First-principles data

Within PBEsol, Be$_{2}$Ca$_{3}$Si$_{3}$ in Cmcm is found to have a mass per unit volume of 2.36 g/cc and a DOS(E$_{F}$) of 0.44 per eV per atom.